Relaxed structures from a DFT study of perovskite CaTiO3 with 1 In for Ti and 1 interstitial H in 8 formula units; lowest arrangement found, stress-free

They can include metastable forms, forms that only their symmetry keeps from distorting, and reference structures, such as a clean host or a free molecule. Many lattices were held, and may come from another functional. Learned potentials proposed many of the starting structures, and made any amorphous part.

A crystal, started in the perovskite structure (8 Ca, 1 H, 1 In, 24 O and 7 Ti atoms), loosely relaxed in PBEsol with the lattice free:
41
Lattice="7.6752 0.0004 0.0073 0.0004 7.7602 0.104 0.0073 0.1042 7.6368" pbc="T T T"
O 6.03 6.107 0.106
O 1.582 6.17 0.114
O 2.464 1.611 0.178
Ca 7.651 4.146 0.225
Ca 7.635 0.095 0.314
O 0.004 2.148 1.457
O 2.217 3.906 1.65
O 5.45 3.873 1.689
O 3.823 6.132 1.816
Ti 1.856 2.057 1.948
Ti 1.859 5.932 1.974
Ti 5.776 5.904 1.993
Ti 5.745 2.027 2.078
O 7.65 5.477 2.209
O 1.606 7.754 2.348
O 6.051 7.759 2.306
O 3.886 1.79 2.608
Ca 3.785 4.045 3.495
O 6.248 2.243 3.837
O 1.452 2.325 3.76
Ca 3.805 7.476 3.773
O 2.152 5.543 3.905
O 5.452 5.557 3.907
Ca 0.011 0.266 3.978
Ca 7.676 4.126 4.116
H 3.972 2.009 4.272
O 3.963 2.415 5.204
O 7.631 6.12 5.475
O 2.298 7.716 5.5
O 5.375 7.781 5.531
In 1.911 2.004 5.805
Ti 1.958 5.876 5.819
Ti 5.774 5.985 5.782
Ti 5.872 2.063 5.904
O 7.576 1.436 6.07
O 6.111 3.896 6.114
O 1.553 4.044 6.182
O 3.834 5.612 6.189
Ca 3.852 7.664 7.539
Ca 3.845 3.795 7.608
O 5.326 1.748 7.654

A crystal, started in the perovskite structure (8 Ca, 1 H, 1 In, 24 O and 7 Ti atoms), loosely relaxed in PBEsol with the lattice free:
41
Lattice="7.6792 -0.1019 -0.0051 -0.1018 7.7828 0.0114 -0.005 0.0113 7.6076" pbc="T T T"
O 5.186 1.709 0.01
Ca 0.108 3.613 0.078
Ca 4.028 3.763 0.131
O 1.422 5.558 0.067
O 5.842 6.115 0.061
Ca 3.881 7.466 0.061
Ca 0.072 7.568 0.087
O 2.219 2.436 0.154
O 2.213 -0.013 1.547
O 7.638 1.559 1.527
O 5.996 3.844 1.653
O 3.736 5.508 1.705
Ti 1.871 1.79 1.932
Ti 1.746 5.733 1.931
Ti 5.675 5.693 1.936
Ti 5.732 1.811 2.033
O 5.452 -0.045 2.216
O 7.561 6.083 2.228
O 1.52 3.924 2.298
O 3.845 2.208 2.473
O 1.594 1.399 3.734
Ca 7.42 -0.047 3.848
O 6.245 2.032 3.819
Ca 3.455 4.233 3.822
O 2.099 6.084 3.837
Ca 3.58 7.736 3.827
Ca 7.444 3.992 3.862
O 5.455 5.455 3.854
H 4.001 2.174 4.014
O 3.942 2.257 5.047
O 1.492 3.978 5.383
O 5.394 -0.055 5.461
O 7.557 6.108 5.496
In 1.911 1.918 5.745
Ti 5.778 1.74 5.832
Ti 5.637 5.648 5.792
Ti 1.739 5.835 5.762
O 3.758 5.424 6.031
O 6.036 3.839 6.057
O 2.205 7.646 6.112
O 7.541 1.475 6.204

A crystal, started in the perovskite structure (8 Ca, 1 H, 1 In, 24 O and 7 Ti atoms), relaxed in r2SCAN+rVV10 with the lattice free:
41
Lattice="7.7268 -0.1065 0.0024 -0.1063 7.6659 0.0035 0.0023 0.0035 7.7115" pbc="T T T"
Ca 7.37 -0.024 0.012
Ca 3.79 0.129 0.035
O 1.661 1.305 0.011
O 6.156 2.026 0.024
Ca 3.618 3.961 0.017
Ca 7.498 3.96 0.006
O 5.515 5.331 0.026
O 2.354 5.955 0.106
O 1.599 3.713 1.523
O 3.86 2.137 1.573
O -0.042 6.05 1.57
O 5.406 7.58 1.667
Ti 1.795 1.912 1.805
Ti 5.686 1.834 1.904
Ti 5.701 5.611 1.925
Ti 1.823 5.816 1.929
O 6.09 3.731 2.222
O 0.015 1.584 2.255
O 3.855 5.358 2.269
O 2.182 7.634 2.326
O 1.433 5.377 3.73
O 2.175 2.29 3.821
O 6.007 5.983 3.847
Ca 4.04 7.297 3.839
O 5.398 1.654 3.865
Ca 0.029 3.561 3.864
Ca 4.051 3.664 3.857
Ca 0.088 7.49 3.866
H 2.397 1.342 3.974
O 2.341 0.149 5.238
O 3.921 5.333 5.422
O -0.007 1.565 5.476
O 6.127 3.739 5.52
Ti 5.655 1.817 5.813
Ti 5.765 5.613 5.759
In 1.884 5.756 5.765
Ti 1.767 1.864 5.947
O 5.458 -0.061 6.076
O 7.576 6.034 6.13
O 3.869 2.202 6.162
O 1.545 3.677 6.203

A crystal, started in the perovskite structure (8 Ca, 1 H, 1 In, 24 O and 7 Ti atoms), relaxed in LDA with the lattice free:
41
Lattice="7.626 -0.1196 0.0015 -0.119 7.582 0.0076 0.0015 0.0076 7.6225" pbc="T T T"
Ca 7.269 -0.023 0.012
Ca 3.739 0.152 0.046
O 1.633 1.276 0.014
O 6.079 2 0.022
Ca 3.553 3.915 0.024
Ca 7.387 3.916 0.012
O 5.425 5.235 0.019
O 2.333 5.899 0.099
O 3.797 2.114 1.547
O 1.566 3.682 1.503
O -0.066 5.986 1.533
O 5.311 7.483 1.637
Ti 1.795 1.886 1.802
Ti 5.633 1.802 1.892
Ti 5.643 5.547 1.91
Ti 1.815 5.733 1.91
O 0 1.56 2.24
O 6.01 3.677 2.216
O 2.264 -0.031 2.293
O 3.777 5.283 2.253
O 1.359 5.326 3.686
O 5.31 1.615 3.819
O 2.147 2.265 3.781
Ca 0.038 3.497 3.827
Ca 4.016 3.604 3.806
O 5.919 5.926 3.797
Ca 3.984 7.201 3.782
Ca 0.091 7.405 3.82
H 2.351 1.285 3.985
O 2.31 0.163 5.122
O 3.852 5.259 5.328
O -0.023 1.544 5.407
O 6.039 3.684 5.438
Ti 5.59 1.793 5.747
Ti 5.671 5.553 5.707
In 1.849 5.705 5.694
Ti 1.751 1.858 5.889
O 5.372 -0.077 6.021
O 3.797 2.173 6.11
O 1.498 3.648 6.143
O 7.465 5.976 6.073

A crystal, started in the perovskite structure (8 Ca, 1 H, 1 In, 24 O and 7 Ti atoms), relaxed in PBEsol with the lattice free:
41
Lattice="7.7276 -0.1152 0.004 -0.1151 7.6553 0.0063 0.0041 0.0063 7.7001" pbc="T T T"
Ca 7.359 -0.037 0.011
Ca 3.788 0.128 0.049
O 1.657 1.284 0.014
O 6.162 2.012 0.033
Ca 3.607 3.944 0.022
Ca 7.49 3.94 0.008
O 5.512 5.292 0.03
O 2.368 5.935 0.105
O 1.599 3.697 1.518
O 3.863 2.121 1.57
O -0.046 6.031 1.554
O 5.401 7.553 1.666
Ti 1.792 1.896 1.814
Ti 5.685 1.82 1.894
Ti 5.688 5.583 1.916
Ti 1.805 5.797 1.922
O 6.093 3.709 2.237
O 0.016 1.571 2.262
O 3.854 5.332 2.273
O 2.179 7.609 2.319
O 1.409 5.361 3.722
O 2.179 2.275 3.816
Ca 4.055 3.637 3.85
O 6.005 5.974 3.845
Ca 4.039 7.268 3.824
O 5.393 1.635 3.869
Ca 0.03 3.533 3.863
Ca 0.086 7.47 3.864
H 2.383 1.303 4.008
O 2.343 0.152 5.196
O 3.92 5.313 5.4
O -0.009 1.554 5.47
O 6.126 3.719 5.509
Ti 5.765 5.586 5.739
Ti 5.645 1.792 5.8
In 1.882 5.746 5.754
Ti 1.759 1.856 5.949
O 5.458 -0.076 6.086
O 7.571 6.017 6.13
O 3.867 2.185 6.169
O 1.54 3.665 6.202
